Formula; Symmetry; System; Method; Remark; Result
zinc blende SiGe; F-43m; defect pair of the fluorine interstitial and a substitutional boron impurity at the germanium site (F_i–B_Ge), an ordered alloy, charge -1, spin 1/2, about Cs symmetry, nucleus: Si with 4 Ge at 2.38 to 2.40 Å, 5.54 Å from the atom with the most spin, mean of 2 alike; DD-PBE0 on HSE06 geometries; "this charge is never the stable one; probably depends on the cell's size; the isotropic part lacks core polarization"; "isotropic hyperfine interaction with the ²⁹Si nucleus -28.0 MHz; anisotropic HF interaction constant b for ²⁹Si (defined by A∥ = a + 2b) -2.05 MHz"
titanium migration along a Σ5 [001](210) symmetric tilt grain boundary of bcc-W; -; -; DFT (r2SCAN); this method missed its lab check; "Em of the substitutional Ti–W vacancy pair along [1-20] 3.64 eV; Em(Ti_i) along [001], interstitial or interstitialcy 0.43 eV"
amorphous oxide of Ga and Zn in the atomic ratio 2:1; -; "Zn atom (with a share of the trapped electrons; neighbours O at 2.03, 2.06 and 2.44 Å; nearest metal Ga at 2.43 Å; 1.74 Å from the defect) at an O vacancy (charge 0; the missing O was bonded to 2 Ga and 1 Zn; nearest metals Ga at 1.7 Å, Zn at 1.7 Å, Ga at 2.4 Å, Ga at 3.2 Å and Ga at 3.5 Å)"; r2SCAN ΔSCF; "not checked against measurements; a learned potential made the glass"; Zn 2p chemical shift in binding energy, referenced to the average of all Zn sites in the defect-free film 0.38 eV
m-HfO2(001), bare and reconstructed, then with O replaced by 2 Cl at 5.7 per nm²; -; recoil ejection of HfCl4 from the surface, single trajectory, E_recoil = 6.713 eV, HfCl4 with its bridging ligands kicked collectively along the outward normal, 2 Hf–O + 3 Cl–Hf bonds to the surface, Hf depth 2.26 Å below the top atom, cell area 1.06 nm², 0 K; r2SCAN molecular dynamics; may be off, as the trajectory didn't conserve energy well; "upward displacement of the HfCl4 after 806.02 fs 3.51 Å; upward displacement of the HfCl4 after 893.02 fs 4.01 Å; upward displacement of the HfCl4 after 980.01 fs 4.52 Å; upward displacement of the HfCl4 after 1064.01 fs 5.01 Å"
surface reaction CH2C(O)O_ads → CHC(O)O_ads + H_ads on single-crystal Ir(100); -; -; optB88-vdW//rev-vdW-DF2; the same calculation in rev-vdW-DF2 missed its lab check; activation energy from the adsorbed reactant 0.58 eV
gallium(III) nitride; -; substitutional strontium impurity at the gallium site (Sr_Ga), charge 0, spin 1/2, about Cs symmetry, nucleus: Sr with 5 N at 2.31 to 3.05 Å, part of the defect, 2.32 Å from the atom with the most spin; PBEsol on HSE06 geometries; -; "⁸⁷Sr quadrupolar coupling constant CQ 46.3 MHz; spin density integrated over the atom's Voronoi cell 0.045 electrons"
In3AlAs4; P-43m; Rh on In's site, an ordered alloy; hybrid DFT (HSE06); "spin-orbit coupling matters here, and is left out; less sure for a partly filled d or f shell"; "transition level ε(+/0) measured from the VBM 0.31 eV; transition level ε(+/0) measured down from the CBM 0.73 eV; transition level ε(0/-) measured from the VBM 0.87 eV; transition level ε(0/-) measured down from the CBM 0.17 eV"
zinc-blende ZnSe; F-43m; Re on Zn's site; hybrid DFT (HSE06); -; "zero-phonon line for electron capture in charge state +2 1.96 eV; lattice relaxation energy for electron capture by the +2 charge state 0.23 eV; mean phonon energy Eph for capture of an electron by the +2 charge state 23 meV; lower bound on the HR factor for electron capture at charge +2 10.1; classical CC-diagram barrier to nonradiative electron trapping by a defect of charge +2 3.18 eV; emission maximum assuming radiative electron capture by a center of charge +2 1.73 eV"
amorphous In-Ga-Zn oxide (In:Ga:Zn = 1:3:6); -; "Zn atom (bonded to 4 O; 3.72 Å from the defect) at interstitial H (charge -1; as H on metal; nearest metals Ga at 1.6 Å, Ga at 2.0 Å, Ga at 2.9 Å, In at 3.0 Å and Zn at 3.3 Å)"; LAK on r2SCAN geometries; "such values missed their lab check; a learned potential made the glass; usually not the lowest form at this charge"; ⁶⁷Zn NMR quadrupolar coupling parameter C_Q -16.2 MHz
bilayer of HfSSe (Se-Hf-S from the bottom) on GaSe in AbbA AbC stacking; -; site letters run upward, cations lowercase and anions uppercase, layers constrained to equal in-plane lattice constants; rev-vdW-DF2; not checked against measurements; electrostatic potential difference (vacuum above minus vacuum below) -67.3 mV
bare β-Si3N4(0001); -; "C atom (in C3H7O; bonded to H, O and 2 C) of reacted iPrOH (split into C3H7O (on Si) and H (on N)), coverage 0.67 per nm²"; r2SCAN on r2SCAN+rVV10 geometries; "the surface is metastable, as it has a lower form; other products may be lower"; "Bader charge on C in the ground state 0.52 e; Q_Bader of C (final state, incl. core-hole charge) -0.56 e; increase in the adsorbate's Bader electron population with the core hole (an overestimate of the charge transfer) 0.12"
theta-aluminium oxide; -; defect pair of an oxygen vacancy and a substitutional gallium impurity at the aluminum site (V_O–Ga_Al), charge +1, spin 1/2, on the Al site with 4 O at a mean 1.77 Å and the O site with 3 Al at a mean 1.83 Å, about Cs symmetry, nucleus: O with 3 Al at 1.75 to 1.89 Å, 3.12 Å from the atom with the most spin, mean of 2 alike; hybrid DFT (HSE06); this charge is never the stable one; "principal component of A(¹⁷O) with the smallest absolute value -6.73 MHz; oxygen-17 hyperfine interaction tensor eigenvalue with the middle absolute value -6.82 MHz; largest-magnitude principal value of the ¹⁷O hyperfine tensor -14.6 MHz; A_iso^core(¹⁷O) 1.87 MHz"